First-principles data

At the LDA level, MgLaScCd (F4̄3m) (+1% uniaxial strain along [100]) shows a density of states N(E) averaged over approximately E_F ± 0.2 eV of 1.177 states/eV per atom, an average Fermi velocity of 2.618 10⁵ m/s, a strain energy per atom of 0.456 meV/atom and a uniaxial tensile stress (negative in compression) of 0.546 GPa.

At the SG4 level, MgYPdCu (F-43m) shows a density of states N(E) averaged over approximately E_F ± 0.2 eV of 0.624 states/eV per atom, an average Fermi velocity of 5.906 10⁵ m/s, an orientationally averaged unscreened plasma frequency of 5.980 eV and a product of resistivity and electron mean free path, averaged over directions of 9.337 10⁻¹⁶ Ω m².

According to r²SCAN, ε-dititanium nitride (P4₂/mnm) (-1% biaxial strain in the (110) plane) has a density of states N(E) averaged over approximately E_F ± 0.2 eV of 0.449 states/eV per atom, a strain energy per atom of 3.963 meV/atom and a mean in-plane stress (negative in compression) of -5.260 GPa.

At the WC+SOC level, PtCu3 (Pm-3m) shows a density of states N(E) averaged over approximately E_F ± 0.2 eV of 0.496 states/eV per atom and an average Fermi velocity of 5.274 10⁵ m/s.

According to GGA-PBEsol, Cu₂Al₇ (P3̄1m) (on the lattice of Ag2Al7) (remark: doubtful) has a density of states N(E) averaged over approximately E_F ± 0.2 eV of 0.365 states/eV per atom.

According to r²SCAN, Pd₂AuAl (P4/mmm) has a density of states N(E) averaged over approximately E_F ± 0.2 eV of 0.301 states/eV per atom, an average Fermi velocity of 8.669 10⁵ m/s, an orientationally averaged unscreened plasma frequency of 6.691 eV, a Drude plasma frequency for light polarized in the basal plane of 6.294 eV, a Drude plasma frequency for light polarized along c of 7.422 eV and a product of resistivity and electron mean free path, averaged over directions of 10.90 10⁻¹⁶ Ω m².

At the LDA level, MgTaNi2 (Fm-3m) (on the lattice of MgTaRu2) shows a density of states N(E) averaged over approximately E_F ± 0.2 eV of 0.906 states/eV per atom, an average Fermi velocity of 3.125 10⁵ m/s and a largest atomic spin magnetic moment of 0.000 μ_B.

At the r²SCAN level, BaAu₂Sn₂ (I4/mmm) (+3% shear strain between [110] and [001]) shows a density of states N(E) averaged over approximately E_F ± 0.2 eV of 0.430 states/eV per atom, a strain energy per atom of 2.076 meV/atom and a shear stress of 0.878 GPa.

According to GGA-PBEsol, PdCu2 (C2/m) (+2.4% uniaxial strain along [100], other dimensions held) has a density of states N(E) averaged over approximately E_F ± 0.2 eV of 0.367 states/eV per atom, a strain energy per atom of 5.487 meV/atom and a uniaxial tensile stress (negative in compression) of 5.618 GPa.

According to LDA, Mn₂CoGe (F4̄3m) has a density of states N(E) averaged over approximately E_F ± 0.2 eV of 0.878 states/eV per atom, an average Fermi velocity of 1.273 10⁵ m/s, a spin polarization near the Fermi level of 89.12 % and a largest atomic spin magnetic moment of 2.407 μ_B.

At the HSE12+SOC level, Mg₃PdZn₂ (P4/mmm) shows a density of states N(E) averaged over approximately E_F ± 0.2 eV of 0.252 states/eV per atom.

At the HSEsol level, TiNbRu₃Ga (Amm2) (+3% uniaxial strain along [001]) shows a density of states N(E) averaged over approximately E_F ± 0.2 eV of 0.109 states/eV per atom, a strain energy per atom of 12.90 meV/atom and a uniaxial tensile stress (negative in compression) of 9.629 GPa.